First-principles data

LiV4O8 in I-4m2 by r2SCAN+U → mass density 4.00 g cm⁻³, E_hull (compound itself excluded from the hull) 91 meV atom⁻¹